DFT results

| formula | space group | case | functional | remark | result | observed |
|---|---|---|---|---|---|---|
| a vacancy of O in free-standing monolayer SnO | - | - | HSE | such values missed their lab check | (-/2-) level relative to the valence band maximum 3.43 eV; (-/2-) level's depth below the conduction band minimum 0.56 eV; (-1/-2) transition level referenced to vacuum -2.67 eV | - |
| Se_W in free-standing monolayer 2H-WSe2 | - | - | r2SCAN+rVV10 | such values missed their lab check | (+/0) level relative to the valence band maximum 0.05 eV; (+/0) level's depth below the conduction band minimum 1.65 eV; (+1/0) transition level referenced to vacuum -5.30 eV; (0/-) level relative to the valence band maximum 1.16 eV; (0/-) level's depth below the conduction band minimum 0.55 eV; (0/-1) transition level referenced to vacuum -4.19 eV | - |
| normal spinel magnesium aluminate | - | As_i | HSE | a lower state may be missing; a charge may not be stable; the host's gap may be too narrow; this method missed its lab check | (3+/2+) level relative to the valence band maximum 3.68 eV; (3+/2+) level's depth below the conduction band minimum 3.50 eV; (2+/+) level relative to the valence band maximum 3.81 eV; (2+/+) level's depth below the conduction band minimum 3.38 eV; (+/0) level relative to the valence band maximum 4.01 eV; (+/0) level's depth below the conduction band minimum 3.17 eV | - |
| Cu_In in free-standing monolayer InSe | - | - | r2SCAN+rVV10 | such values missed their lab check | (2+/+) level relative to the valence band maximum -0.68 eV; (2+/+) level's depth below the conduction band minimum 2.75 eV; (+2/+1) transition level referenced to vacuum -6.95 eV; (+/0) level relative to the valence band maximum 0.02 eV; (+/0) level's depth below the conduction band minimum 2.06 eV; (+1/0) transition level referenced to vacuum -6.25 eV | - |
| silicon | - | Rh_Si, overall spin moment 0 μB when the defect charge is +1, 1 μB when it is 0 | DD-r2SCAN | - | (+/0) level relative to the valence band maximum 0.56 eV; (+/0) level's depth below the conduction band minimum 0.58 eV | Si (Fd-3m): defect level below the conduction band 0.52 eV (single crystal, for Rh, donor, substitutional, quenched sample), defect level below the conduction band 0.52 eV (for Rh, donor, substitutional) |
| ordered Hf0.5Zr0.5O2 | P-1, No. 2 | W_i, atomically ordered alloy | DD-RSH-CAM | a lower state may be missing; spin-orbit coupling matters here, and is left out; less sure for a partly filled d or f shell; an unsure finite-size correction; this method missed its lab check | (6+/5+) level relative to the valence band maximum 1.58 eV; (6+/5+) level's depth below the conduction band minimum 4.93 eV | - |
| vacancy of Pd in free-standing monolayer PdSe2 (pentagonal) | - | - | dielectric-dependent range-separated hybrid r2SCAN | a charge is only barely stable; such values missed their lab check | (-/2-) level relative to the valence band maximum 2.73 eV; (-/2-) level's depth below the conduction band minimum 0.07 eV; (-1/-2) transition level referenced to vacuum -3.57 eV | - |
| an extra Zn atom in amorphous silicon oxycarbide with 9% C and no H | - | mean over cells' lowest sites | PBEsol on r2SCAN geometries | not checked against measurements; the glass is a bond-switching model | (2+/0) level relative to the valence band maximum 1.51 eV | - |
| ZrSiO4 | I41/amd | Gd on Si's site | HSE | the host's gap may be too narrow; not checked against measurements; 4f levels left out | (2+/+) level relative to the valence band maximum 1.34 eV; (2+/+) level's depth below the conduction band minimum 5.11 eV | - |
| Si2ON2 | Cmc21 | interstitial Cl | r2SCAN with HSE06 band edges | a lower state may be missing; the host's gap may be too narrow | (+/0) level relative to the valence band maximum 1.38 eV; (+/0) level's depth below the conduction band minimum 5.23 eV; (0/-) level relative to the valence band maximum 2.02 eV; (0/-) level's depth below the conduction band minimum 4.60 eV | - |
| ferroelectric orthorhombic hafnium oxide | - | Si_i | r2SCAN with HSE06 band edges | a lower state may be missing; an unsure finite-size correction; the host's gap may be too narrow | (4+/2+) level relative to the valence band maximum 3.76 eV; (4+/2+) level's depth below the conduction band minimum 2.33 eV | - |
| zinc-blende GaP | F-43m | Ge on P's site | HSE | not checked against measurements | (0/-) level relative to the valence band maximum 0.40 eV; (0/-) level's depth below the conduction band minimum 1.86 eV | GaP (F-43m): defect level above the valence band 257 meV, or 0.257 eV (for Ge, acceptor), defect level above the valence band 0.265 eV (for Ge, acceptor) |